Task: estimate the r2SCAN-D4/SMD//B3LYP-D4 result for the aqueous oxidation of the Ge-H bond of Ge(SiH3)3-H (a cluster model of SiGe) by ClO⁻ (3 further explicit waters, etchant at 1 mol/L, one-step oxidation) (remark: this method missed its lab check; B3LYP-D4 and ωB97M-V disagree, so the saddle may be misplaced; only the oxidant's O transfer was searched, and its Cl transfer may be much faster; ωB97M-V's barriers for Ge and SiGe are far above those from measured etch rates).
Answer: Gibbs free energy barrier at 25 °C (largest rise from the reactants or any preceding minimum) 60.7 kJ mol⁻¹ and log10 of the reaction rate per bond in 1/s from the Eyring equation at 25 °C with 1 M etchant 2.2

Task: estimate the PBE0-D3(BJ)/SMD//B3LYP-D4 result for the aqueous cleavage of the Si-C bond of SiF3-CH2CH2SiH3 (a cluster model of SiC or SiCO) by HF2⁻ (3 further explicit waters, etchant at 1 mol/L, associative path) (remark: this method missed its lab check; B3LYP-D4 and ωB97M-V disagree, so the saddle may be misplaced).
Answer: Gibbs free energy barrier at 25 °C (largest rise from the reactants or any preceding minimum) 115.5 kJ mol⁻¹ and log10 of the reaction rate per bond in 1/s from the Eyring equation at 25 °C with 1 M etchant -7.4

Q: What does ωB97M-V/C-PCM//B3LYP-D4 give for the aqueous cleavage of the Si-Si bond of SiH2(SiH3)-SiH3 (a cluster model of silicon) by HF2⁻ (no further explicit waters, etchant at 1 mol/L, associative path) (remark: this method missed its lab check; with so few waters the barrier may be far off)?
A: The Gibbs free energy barrier at 25 °C (largest rise from the reactants or any preceding minimum) is 75.1 kJ mol⁻¹ and the log10 of the reaction rate per bond in 1/s from the Eyring equation at 25 °C with 1 M etchant is -0.4.

Task: estimate the r2SCAN-D4/SMD//B3LYP-D4 result for the aqueous oxidation of the Si-H bond of Si-H at a corner of a ten-atom cage cut from silicon and capped with H, as on a (111) face (a cluster model of silicon) by H2O2 with HCl (3 extra explicit H2O, preassociated etchant at 1 mol/L, concerted oxidation) (remark: this method missed its lab check; B3LYP-D4 and ωB97M-V disagree, so the saddle may be misplaced).
Answer: Gibbs free energy barrier at 25 °C (largest rise from the reactants or any preceding minimum) 81.0 kJ mol⁻¹ and log10 k (Eyring, per bond, k in s⁻¹, 25 °C, 1 M preassociated etchant) -1.4

Q: What does ωB97M-V/C-PCM//B3LYP-D4 give for the aqueous oxidation of the Si-Si bond of SiF3-SiH2CH3 (a cluster model of carbon-doped silicon) by HO2⁻ (stepwise oxidation mechanism, 3 additional explicit waters, etchant concentration 1 mol/L) (remark: this method missed its lab check; another path, with a much lower barrier, may be taken instead)?
A: The Gibbs free energy barrier at 25 °C (largest rise from the reactants or any preceding minimum) is 37.6 kJ mol⁻¹ and the log10 of the reaction rate per bond in 1/s from the Eyring equation at 25 °C with 1 M etchant is 6.2.

Q: What does PBE0-D3(BJ)/SMD//B3LYP-D4 give for HF-mediated Mo–O bond scission in the MoO₃ model cluster MoO₂(OH)-OMoO₂OH in water (1 M etchant, 4 more waters treated explicitly, bond from the metal to the incoming group forms first) (remark: this method missed its lab check; the metal has fewer neighbors than in many solids, so may react far more easily than its film; the metal may hold too few waters; ωB97M-V's barriers on metals are below measured ones; forms with a further bridge, which can be much lower, were left out)?
A: The Gibbs free energy barrier at 25 °C (largest rise from the reactants or any preceding minimum) is 50.3 kJ mol⁻¹ and the log10 of the reaction rate per bond in 1/s from the Eyring equation at 25 °C with 1 M etchant is 4.0.

Task: estimate the LC-ωPBE-D3(BJ)/SMD//B3LYP-D4 result for the aqueous cleavage of the Si-H bond of Si-H on the dimer of a nine-atom cage cut from Si(100) and capped with H (a cluster model of silicon) by F⁻ with NH4⁺ (3 additional explicit water molecules, 1 M preassociated etchant, direct pathway without an adduct, not the lowest pathway found) (remark: this method missed its lab check).
Answer: Gibbs free energy barrier at 25 °C (largest rise from the reactants or any preceding minimum) 136.4 kJ mol⁻¹

Q: What does ωB97M-V/C-PCM//B3LYP-D4 give for the aqueous cleavage of the Si-N bond of Si(OSi(OH)3)(OH)2-NHSiH3 (a cluster model of nitride with silica on it) by HF with H3PO4 (associative reaction path, 1 M etchant as a preformed complex, 3 added explicit waters) (remark: this method missed its lab check; ωB97M-V's Si-N barriers are far below those from measured etch rates)?
A: The Gibbs free energy barrier at 25 °C (largest rise from the reactants or any preceding minimum) is 26.4 kJ mol⁻¹ and the log10 k (Eyring, per bond, k in s⁻¹, 25 °C, 1 M preassociated etchant) is 8.2.

Q: What does PBE0-D3(BJ)/SMD//B3LYP-D4 give for the acid hydrolysis of the Si–F bond in Si(SiH₃)₃–F (a cluster model of halogen-etched silicon) by H₃O⁺ in aqueous solution (explicit solvation by 2 extra waters, 1 molar etchant, direct channel, not via an adduct) (remark: this method missed its lab check; probably too high, as the hydronium must stay beside the bond)?
A: The Gibbs free energy barrier at 25 °C (largest rise from the reactants or any preceding minimum) is 81.1 kJ mol⁻¹ and the log10 of the reaction rate per bond in 1/s from the Eyring equation at 25 °C with 1 M etchant is -1.4.

Q: What does PBE0-D3(BJ)/SMD//B3LYP-D4 give for the aqueous oxidation of the Ge-Si bond of GeF3-SiH3 (a cluster model of SiGe) by H2O2 (3 further explicit waters, etchant at 1 mol/L, multistep oxidation) (remark: this method missed its lab check; ωB97M-V's barriers for Ge and SiGe are far above those from measured etch rates)?
A: The maximum Gibbs energy rise from the reactants or any on- or off-path minimum to a later transition state at 25 °C is 50.4 kJ mol⁻¹ and the log10 of the reaction rate per bond in 1/s from the Eyring equation at 25 °C with 1 M etchant is 4.0.

Task: estimate the LC-ωPBE-D3(BJ)/SMD//B3LYP-D4 result for H₃PO₄-mediated Si–O bond scission in the SiO₂ model cluster Si(OH)F₂-OSiH₃ in water (etchant at 1 mol/L, no additional explicit waters, associative path) (remark: this method missed its lab check).
Answer: Gibbs free energy barrier at 25 °C (largest rise from the reactants or any preceding minimum) 53.8 kJ mol⁻¹ and log10 of the reaction rate per bond in 1/s from the Eyring equation at 25 °C with 1 M etchant 3.4

Task: estimate the LC-ωPBE-D3(BJ)/SMD//B3LYP-D4 result for the aqueous cleavage of the Ti-N bond of Ti(OH)3-NH2 (a cluster model of the oxidised surface of a nitride of Ti) by H2O2 (keeping its O-O bond) (3 further explicit waters, etchant at 1 mol/L, a path on which the metal first binds the new group) (remark: this method missed its lab check; the metal has fewer neighbors than in many solids, so may react far more easily than its film; the metal may hold too few waters; ωB97M-V's barriers on metals are below measured ones).
Answer: Gibbs free energy barrier at 25 °C (largest rise from the reactants or any preceding minimum) 45.2 kJ mol⁻¹ and log10 of the reaction rate per bond in 1/s from the Eyring equation at 25 °C with 1 M etchant 4.9

Task: estimate the PBE0-D3(BJ)/SMD//B3LYP-D4 result for the reaction in which H₂O₂ in water oxidizes the silicon–germanium bond of the SiGe model cluster Si(GeH₃)(SiH₃)(OH)-GeH₃ (stepwise oxidation mechanism, 3 additional explicit waters, etchant concentration 1 mol/L) (remark: this method missed its lab check; ωB97M-V's barriers for Ge and SiGe are far above those from measured etch rates).
Answer: Gibbs free energy barrier at 25 °C (largest rise from the reactants or any preceding minimum) 83.5 kJ mol⁻¹ and log10 of the reaction rate per bond in 1/s from the Eyring equation at 25 °C with 1 M etchant -1.8

Q: What does ωB97M-V/C-PCM//B3LYP-D4 give for the aqueous cleavage of the Si-O bond of SiF-O at a corner of the cube Si8O12, whose other corners bear H (a cluster model of SiO2) by H3PO4 (3 additional explicit water molecules, 1 M etchant, associative mechanism) (remark: this method missed its lab check)?
A: The Gibbs free energy barrier at 25 °C (largest rise from the reactants or any preceding minimum) is 79.9 kJ mol⁻¹ and the log10 of the reaction rate per bond in 1/s from the Eyring equation at 25 °C with 1 M etchant is -1.2.

Task: estimate the r2SCAN-D4/SMD//B3LYP-D4 result for the aqueous cleavage of the Si-Sb bond of SiH2(OH)-SbH2 (a cluster model of antimony-doped silicon) by HF2⁻ with NH4⁺ (associative reaction path, 1 M etchant as a preformed complex, 3 added explicit waters) (remark: this method missed its lab check).
Answer: Gibbs free energy barrier at 25 °C (largest rise from the reactants or any preceding minimum) 45.3 kJ mol⁻¹ and log10 k (Eyring, per bond, k in s⁻¹, 25 °C, 1 M preassociated etchant) 4.9

Q: What does DLPNO-CCSD(T)/CBS//B3LYP-D4 plus ωB97M-V/SMD solvation give for the aqueous cleavage of the Al-N bond of Al(OH)2(H2O)-NHAl(OH)2(H2O) (a cluster model of AlN) by HF2⁻ (3 further explicit waters, etchant at 1 mol/L, a path on which the metal first binds the new group) (remark: this method missed its lab check; the metal has fewer neighbors than in many solids, so may react far more easily than its film; the metal may hold too few waters; ωB97M-V's barriers on metals are below measured ones; forms with a further bridge, which can be much lower, were left out)?
A: The Gibbs free energy barrier at 25 °C (largest rise from the reactants or any preceding minimum) is 40.5 kJ mol⁻¹ and the log10 of the reaction rate per bond in 1/s from the Eyring equation at 25 °C with 1 M etchant is 5.7.

Q: What does PBE0-D3(BJ)/SMD//B3LYP-D4 give for the NH₃-facilitated reaction of water with Si(SiH₃)₃-SiH₃ (a silicon cluster model) that breaks the Si–Si bond in aqueous solution (3 additional explicit waters, etchant concentration 1 mol/L, associative mechanism, alternative to the lowest-energy path located) (remark: this method missed its lab check)?
A: The Gibbs free energy barrier at 25 °C (largest rise from the reactants or any preceding minimum) is 109.6 kJ mol⁻¹.

Q: What does ωB97M-V/C-PCM//B3LYP-D4 give for HF₂⁻-mediated Ta–O bond scission in the Ta₂O₅ model cluster TaO(OH)₂-OTaO(OH)₂ in water (pathway other than the lowest located, new ligand first coordinates at the metal center, 2 additional waters treated explicitly, 1 molar etchant) (remark: this method missed its lab check; the vibrations don't confirm a saddle; the metal has fewer neighbors than in many solids, so may react far more easily than its film; the metal may hold too few waters; ωB97M-V's barriers on metals are below measured ones; forms with a further bridge, which can be much lower, were left out)?
A: The Gibbs free energy barrier at 25 °C (largest rise from the reactants or any preceding minimum) is 76.7 kJ mol⁻¹.

Task: estimate the LC-ωPBE-D3(BJ)/SMD//B3LYP-D4 result for the aqueous reaction of HF with B(OH)₂-OSi(OH)₃ (a model cluster for borosilicate glass) that breaks the B–O bond (6 additional explicit waters, etchant concentration 1 mol/L, associative mechanism, alternative to the lowest-energy path located) (remark: this method missed its lab check).
Answer: Gibbs free energy barrier at 25 °C (largest rise from the reactants or any preceding minimum) 48.9 kJ mol⁻¹

Q: What does LC-ωPBE-D3(BJ)/SMD//B3LYP-D4 give for the cleavage of the Ga–O bond by H₂O₂ (O–O bond retained) in water for the GaCl₂(H₂O)-OGa(OH)₂(H₂O) cluster model of Ga₂O₃ (1 M etchant, 3 more waters treated explicitly, bond from the metal to the incoming group forms first) (remark: this method missed its lab check; the metal has fewer neighbors than in many solids, so may react far more easily than its film; the metal may hold too few waters; ωB97M-V's barriers on metals are below measured ones; forms with a further bridge, which can be much lower, were left out)?
A: The Gibbs free energy barrier at 25 °C (largest rise from the reactants or any preceding minimum) is 43.1 kJ mol⁻¹ and the log10 of the reaction rate per bond in 1/s from the Eyring equation at 25 °C with 1 M etchant is 5.2.

Task: estimate the ωB97M-V/SMD//B3LYP-D4 result for the aqueous cleavage of the Si-Si bond of SiH(OSiH3)(SiH3)-SiH3 (a cluster model of silicon's native oxide) by F⁻ with NH4⁺ (3 additional explicit water molecules, 1 M preassociated etchant, direct pathway without an adduct, not the lowest pathway found) (remark: this method missed its lab check).
Answer: Gibbs free energy barrier at 25 °C (largest rise from the reactants or any preceding minimum) 73.1 kJ mol⁻¹

Task: estimate the ωB97M-V/SMD//B3LYP-D4 result for the NH₃-promoted aqueous-phase hydrolysis of the Si-O linkage in the Si(OSiH₃)(OH)F-OSiH₃ cluster representing SiO₂ (3 additional explicit water molecules, 1 M etchant, associative mechanism) (remark: this method missed its lab check).
Answer: Gibbs free energy barrier at 25 °C (largest rise from the reactants or any preceding minimum) 48.1 kJ mol⁻¹, log10 of the reaction rate per bond in 1/s from the Eyring equation at 25 °C with 1 M etchant 4.4 and per-bond log_10(k_TST/L mol⁻¹ s⁻¹) at 25 °C in the dilute limit 4.4

Q: What does LC-ωPBE-D3(BJ)/SMD//B3LYP-D4 give for the wet-chemical oxidation of the germanium–tin bond in GeH₂(OH)–SnH₃ (GeSn cluster model) by aqueous peracetic acid (one-step oxidation, [etchant] = 1 M, 3 extra explicit H2O) (remark: this method missed its lab check)?
A: The Gibbs free energy barrier at 25 °C (largest rise from the reactants or any preceding minimum) is 132.5 kJ mol⁻¹ and the log10 of the reaction rate per bond in 1/s from the Eyring equation at 25 °C with 1 M etchant is -10.4.

Task: estimate the LC-ωPBE-D3(BJ)/SMD//B3LYP-D4 result for the wet chemical oxidation of the Si-Sn bond in SiGeSn (cluster model SiF₃-SnH₃) by HO₂⁻ in water (stepwise oxidation mechanism, 3 additional explicit waters, etchant concentration 1 mol/L) (remark: this method missed its lab check).
Answer: maximum Gibbs energy rise from the reactants or any on- or off-path minimum to a later transition state at 25 °C 59.1 kJ mol⁻¹ and log10 of the reaction rate per bond in 1/s from the Eyring equation at 25 °C with 1 M etchant 2.4

Task: estimate the LC-ωPBE-D3(BJ)/SMD//B3LYP-D4 result for the aqueous oxidation of the Si-Si bond of SiH2-SiH2 in the ring SiH2(SiH2)4 (a cluster model of amorphous silicon) by peracetic acid (stepwise oxidation mechanism, 3 additional explicit waters, etchant concentration 1 mol/L) (remark: this method missed its lab check).
Answer: Gibbs free energy barrier at 25 °C (largest rise from the reactants or any preceding minimum) 122.0 kJ mol⁻¹ and log10 of the reaction rate per bond in 1/s from the Eyring equation at 25 °C with 1 M etchant -8.6

Task: estimate the PBE0-D3(BJ)/SMD//B3LYP-D4 result for the aqueous cleavage of the B-O bond of B(OH)2-OSi(OH)3 (a cluster model of borosilicate glass) by H3PO4 (6 further explicit waters, etchant at 1 mol/L, associative path) (remark: this method missed its lab check).
Answer: Gibbs free energy barrier at 25 °C (largest rise from the reactants or any preceding minimum) 55.8 kJ mol⁻¹ and log10 of the reaction rate per bond in 1/s from the Eyring equation at 25 °C with 1 M etchant 3.0

Task: estimate the LC-ωPBE-D3(BJ)/SMD//B3LYP-D4 result for the aqueous cleavage of the Y-O bond of Y(OH)2(H2O)-OSi(OH)3 (a cluster model of a silicate of Y) by HF with H3O⁺ (3 further explicit waters, etchant at 1 mol/L, its parts already together, an alternative to the lowest path found, a path on which the metal first binds the new group) (remark: this method missed its lab check; the metal has fewer neighbors than in many solids, so may react far more easily than its film; the metal may hold too few waters; ωB97M-V's barriers on metals are below measured ones; forms with a further bridge, which can be much lower, were left out).
Answer: Gibbs free energy barrier at 25 °C (largest rise from the reactants or any preceding minimum) 42.5 kJ mol⁻¹

Q: What does PBE0-D3(BJ)/SMD//B3LYP-D4 give for the aqueous cleavage of the Si-N bond of SiF3-N(SiH3)2 (a cluster model of silicon nitride) by acid hydrolysis with H3O⁺ (1 further explicit water, etchant at 1 mol/L, associative path) (remark: this method missed its lab check; with so few waters the barrier may be far off; ωB97M-V's Si-N barriers are far below those from measured etch rates)?
A: The Gibbs free energy barrier at 25 °C (largest rise from the reactants or any preceding minimum) is 93.7 kJ mol⁻¹ and the log10 of the reaction rate per bond in 1/s from the Eyring equation at 25 °C with 1 M etchant is -3.6.

Q: What does ωB97M-V/C-PCM//B3LYP-D4 give for attack by H₃PO₄(aq) on the SiON model cluster SiF₃-OSi(NH₂)₃ with rupture of the Si–O bond (3 additional explicit water molecules, 1 M etchant, associative mechanism) (remark: this method missed its lab check)?
A: The Gibbs free energy barrier at 25 °C (largest rise from the reactants or any preceding minimum) is 26.3 kJ mol⁻¹ and the log10 of the reaction rate per bond in 1/s from the Eyring equation at 25 °C with 1 M etchant is 8.2.

Q: What does DLPNO-CCSD(T)/CBS//B3LYP-D4 plus ωB97M-V/SMD solvation give for the aqueous-phase hydrolysis of the Si-O linkage by water in the Si(OSiH₃)(OH)₂-OSiH₃ cluster representing SiO₂ (associative mechanism in pure water, 2 extra explicit H2O, alternative to the lowest-energy path found) (remark: this method missed its lab check)?
A: The Gibbs free energy barrier at 25 °C (largest rise from the reactants or any preceding minimum) is 107.5 kJ mol⁻¹.

Task: estimate the ωB97M-V/C-PCM//B3LYP-D4 result for H₃O⁺-mediated hydrolysis of the Si–O bond of Si(OH)₂F-OH in water (3 additional explicit water molecules, 1 M etchant, associative mechanism) (remark: this method missed its lab check; probably too high, as the hydronium must stay beside the bond).
Answer: Gibbs free energy barrier at 25 °C (largest rise from the reactants or any preceding minimum) 75.2 kJ mol⁻¹ and log10 of the reaction rate per bond in 1/s from the Eyring equation at 25 °C with 1 M etchant -0.4

Task: estimate the ωB97M-V/SMD//B3LYP-D4 result for B–O scission by aqueous F⁻ in borosilicate glass modeled as the BF₂–OSi(OH)₃ cluster (3 additional explicit water molecules, 1 M etchant, associative mechanism) (remark: this method missed its lab check; the vibrations don't confirm a saddle).
Answer: maximum Gibbs energy rise from the reactants or any on- or off-path minimum to a later transition state at 25 °C 96.6 kJ mol⁻¹, log10 of the reaction rate per bond in 1/s from the Eyring equation at 25 °C with 1 M etchant -4.1 and per-bond log_10(k_TST/L mol⁻¹ s⁻¹) at 25 °C in the dilute limit 9.3